Simulation summary

With GGA-PBEsol, we obtain for an isolated sheet of Zr2Sn2Se5S3 an average nearest-neighbor distance of 2.596 Å, a thickness between the outermost atoms of 3.292 Å, an a-axis lattice constant of 7.395 Å, a cell parameter along the b axis of 7.522 Å, a mean separation ⟨d⟩ between sulfur and its 3 closest neighbors of 2.579 Å and a mean separation ⟨d⟩ between selenium and its 3 closest neighbors of 2.702 Å. With GGA-PBEsol, we obtain for the (001) monoclinic CoPdSi2 surface (P21) (t_film = 13.8 Å) an average nearest-neighbor distance of 2.330 Å, an extent of the slab's atomic coordinates along the surface normal of 12.79 Å and a smallest interatomic separation of 2.245 Å. With GGA-PBEsol, we obtain for the (100) orthorhombic Sc2AlN3 surface (Cmc21) (t_film = 10.6 Å) an average nearest-neighbor distance of 1.965 Å, an extent of the slab's atomic coordinates along the surface normal of 8.725 Å and a smallest interatomic separation of 1.900 Å. With GGA-PBEsol, we obtain for the (10-10) trigonal Zr2NbC2N surface (P-3m1) (t_film = 11.2 Å) an average nearest-neighbor distance of 2.167 Å, an extent of the slab's atomic coordinates along the surface normal of 9.904 Å and a smallest interatomic separation of 2.049 Å. Calculations on the (110) surface of BN (F-43m) (12.7 Å film) with GGA-PBEsol yield an average nearest-neighbor distance of 1.531 Å, an extent of the slab's atomic coordinates along the surface normal of 11.47 Å and a smallest interatomic separation of 1.454 Å. Calculations on the (11-20) rhombohedral PdZnAl4 surface (R-3m) (t_film = 8.3 Å) with GGA-PBEsol yield an average nearest-neighbor distance of 2.514 Å, an extent of the slab's atomic coordinates along the surface normal of 6.516 Å and a smallest interatomic separation of 2.470 Å. Calculations on a (100)-oriented surface of tetragonal Bi2O2S (bismuth oxysulfide) (I4/mmm) (t_film = 3.8 Å) with GGA-PBEsol yield an average nearest-neighbor distance of 2.251 Å, an extent of the slab's atomic coordinates along the surface normal of 2.175 Å and a smallest interatomic separation of 2.106 Å. Calculations on the (010) β-tungsten diphosphide surface (t_film = 5.6 Å) with GGA-PBE yield an average nearest-neighbor distance of 2.319 Å, an extent of the slab's atomic coordinates along the surface normal of 4.612 Å and a smallest interatomic separation of 2.240 Å. Calculations on a (110)-oriented surface of tetragonal CrVO4 (chromium vanadate) (I41md) (t_film = 4.6 Å) with GGA-PBE yield an average nearest-neighbor distance of 1.773 Å, an extent of the slab's atomic coordinates along the surface normal of 4.148 Å and a smallest interatomic separation of 1.718 Å. With PBE+D3(BJ), we obtain for an isolated sheet of trigonal Hf3ZrSe8 (P-3m1) (thickness 1 layer) an average nearest-neighbor distance of 2.674 Å, a thickness between the outermost atoms of 3.173 Å and an a-axis lattice constant of 7.474 Å. Calculations on a (010)-oriented surface of monoclinic SrSO3 (strontium sulfite) (P21/m) (t_film = 10.5 Å) with GGA-PBEsol yield an average nearest-neighbor distance of 1.733 Å, an extent of the slab's atomic coordinates along the surface normal of 10.08 Å and a smallest interatomic separation of 1.514 Å. With GGA-PBE, we obtain for an isolated sheet of HfPtSe2Te2 an average nearest-neighbor distance of 2.616 Å and a mean separation ⟨d⟩ between selenium and its 3 closest neighbors of 2.645 Å. Calculations on the (110) fcc gold surface (t_film = 13.3 Å) with GGA-PBE yield an average nearest-neighbor distance of 2.889 Å, an extent of the slab's atomic coordinates along the surface normal of 11.60 Å and a smallest interatomic separation of 2.865 Å. With rev-vdW-DF2, we obtain for an isolated sheet of α-germanium selenide (4 ML) an average nearest-neighbor distance of 2.570 Å, a thickness between the outermost atoms of 19.16 Å and a mean spacing of neighbouring layers of 5.518 Å. Calculations on the (001) surface of Te (Pm-3m) (12.8 Å film) with GGA-PBE yield an average nearest-neighbor distance of 3.115 Å, an extent of the slab's atomic coordinates along the surface normal of 9.413 Å and a smallest interatomic separation of 3.046 Å. Calculations on the (111) surface of CoPd3 (Pm-3m) (6.7 Å film) with GGA-PBE yield an average nearest-neighbor distance of 2.662 Å, an extent of the slab's atomic coordinates along the surface normal of 4.474 Å and a smallest interatomic separation of 2.612 Å. With GGA-PBEsol, we obtain for the (010) monoclinic LiAgCo2O4 surface (C2/m) (t_film = 5.7 Å) an average nearest-neighbor distance of 1.892 Å, an extent of the slab's atomic coordinates along the surface normal of 4.835 Å and a smallest interatomic separation of 1.823 Å. With GGA-PBEsol, we obtain for the (11-20) rhombohedral K4PtNi surface (R-3m) (t_film = 10.7 Å) an average nearest-neighbor distance of 3.155 Å, an extent of the slab's atomic coordinates along the surface normal of 8.104 Å and a smallest interatomic separation of 3.104 Å. With GGA-PBEsol, we obtain for the (10-10) trigonal LiSbTe2 surface (P-3m1) (t_film = 7.4 Å) an average nearest-neighbor distance of 2.844 Å, an extent of the slab's atomic coordinates along the surface normal of 6.059 Å and a smallest interatomic separation of 2.810 Å. With GGA-PBEsol, we obtain for the (100) surface of Ag2GeS3 (Cmc21) (5.8 Å film) an average nearest-neighbor distance of 2.286 Å, an extent of the slab's atomic coordinates along the surface normal of 3.861 Å and a smallest interatomic separation of 2.193 Å. Calculations on the (010) orthorhombic CoPtNi surface (Imm2) (t_film = 7.3 Å) with GGA-PBE yield an average nearest-neighbor distance of 2.506 Å, an extent of the slab's atomic coordinates along the surface normal of 5.410 Å and a smallest interatomic separation of 2.488 Å. Calculations on a (010)-oriented surface of demicheleite-(I) (bismuth sulfoiodide) (Pnma) (t_film = 6.2 Å) with GGA-PBEsol yield an average nearest-neighbor distance of 2.710 Å, an extent of the slab's atomic coordinates along the surface normal of 4.302 Å and a smallest interatomic separation of 2.413 Å. With LDA, we obtain for the (010) monoclinic AlGa3As4 surface (Cm) (t_film = 6.0 Å) an average nearest-neighbor distance of 2.420 Å, an extent of the slab's atomic coordinates along the surface normal of 4.413 Å and a smallest interatomic separation of 2.396 Å. With GGA-PBE, we obtain for the (111) pyrite-type palladium diselenide surface (t_film = 3.6 Å) an average nearest-neighbor distance of 2.386 Å, an extent of the slab's atomic coordinates along the surface normal of 1.812 Å and a smallest interatomic separation of 2.333 Å. Calculations on the (11-20) surface of AgInS2 (R-3m) (7.6 Å film) with GGA-PBE yield an average nearest-neighbor distance of 2.369 Å, an extent of the slab's atomic coordinates along the surface normal of 9.950 Å and a smallest interatomic separation of 2.331 Å. With GGA-PBE, we obtain for the (0001) α-rhodium(III) oxide surface (t_film = 9.3 Å) an average nearest-neighbor distance of 1.987 Å, an extent of the slab's atomic coordinates along the surface normal of 8.040 Å and a smallest interatomic separation of 1.923 Å. Calculations on the (001) surface of β-tin Si (I41/amd) (16.5 Å film) with GGA-PBEsol yield an average nearest-neighbor distance of 2.431 Å, an extent of the slab's atomic coordinates along the surface normal of 15.07 Å and a smallest interatomic separation of 2.387 Å. With GGA-PBEsol, we obtain for the (100) surface of TiSi (Cmmm) (9.0 Å film) an average nearest-neighbor distance of 2.613 Å, an extent of the slab's atomic coordinates along the surface normal of 7.298 Å and a smallest interatomic separation of 2.587 Å. Calculations on the (11-20) surface of PbSiGe2 (R3m) (8.3 Å film) with GGA-PBEsol yield an average nearest-neighbor distance of 2.489 Å, an extent of the slab's atomic coordinates along the surface normal of 7.571 Å and a smallest interatomic separation of 2.407 Å. Calculations on the (10-10) trigonal MnFeTe2 surface (P-3m1) (t_film = 3.5 Å) with GGA-PBEsol yield an average nearest-neighbor distance of 2.624 Å, an extent of the slab's atomic coordinates along the surface normal of 2.400 Å and a smallest interatomic separation of 2.607 Å. Calculations on an isolated sheet of trigonal PtPBr (P3m1) (3 ML) with PBE+D3(BJ) yield an average nearest-neighbor distance of 2.479 Å, a thickness between the outermost atoms of 15.08 Å and a mean spacing of neighbouring layers of 6.017 Å. With r²SCAN, we obtain for the (11-20) rhombohedral MgHgSeTe surface (R3m) (t_film = 6.7 Å) an average nearest-neighbor distance of 2.628 Å, an extent of the slab's atomic coordinates along the surface normal of 5.150 Å and a smallest interatomic separation of 2.520 Å.